1. amorphous indium-zinc oxide (2:1 In:Zn), In atom (bonded to 5 O; 2.83 Å from the defect) at an O vacancy (charge +2; the missing O was bonded to 3 In and 1 Zn; nearest metals In at 2.3 Å, In at 2.5 Å, In at 2.6 Å, In at 2.8 Å and Zn at 2.9 Å): LAK on r2SCAN geometries (remark: such values missed their lab check, which had only other elements; a learned potential made the glass; includes a lasting rearrangement of the glass) ¹¹⁵In quadrupolar coupling constant C_Q 165 MHz